Simulation summary

formula  space group  system  method  remark  result
α-MoSi2  -  (001) facet, 3.9 Å film  PBEsol  -  average nearest-neighbor distance 2.483 Å; vertical distance between the film's topmost and bottommost nuclei 2.441 Å; shortest nearest-neighbor distance 2.441 Å
ScInN2  R-3m  -  PBE  -  calculated lowest direct bandgap 2.307 eV
SnSi2Ge3  P3m1  -  SevenNet-l3i5 (machine-learned potential)  without LO-TO splitting  maximum zone-center phonon frequency (no LO-TO splitting) 333 cm⁻¹
YInZn2Si2N6  P1  -  PET-OMat-S (machine-learned potential)  -  arithmetic mean of the Voigt and Reuss shear moduli 75.97 GPa; Young's modulus (Voigt–Reuss–Hill average) 195.7 GPa; highest Γ-point phonon frequency of the simulation cell 861.2 cm⁻¹; ΔE_mix vs. Cc YZnSiN3 and Cc InZnSiN3 2.600 meV atom⁻¹; Poisson's ratio ν_H in the Hill approximation 0.288; polycrystalline P-wave velocity 6.945 km s⁻¹